- phenol adsorbed on bare Rh(111), coverage 1.01 per nm², intact: vdW-DF2 shortest bond from adsorbate C to surface Rh 2.29 Å